Mo (110) on rutile-type RuO2 (101) was studied in r2SCAN+rVV10, where its interface spacing equals 1.33 angstrom.
Cu (001) on wurtzite-type ZnO (11−20) was studied in r2SCAN+rVV10, where its interface spacing equals 1.91 angstrom.
CoAl (110) on bixbyite-type Sc2O3 (110) was studied in r2SCAN+rVV10, where its interface spacing equals 1.25 angstrom.
Al (001) on C (111) (diamond type) was studied in r2SCAN+rVV10, where its interface spacing equals 1.80 angstrom.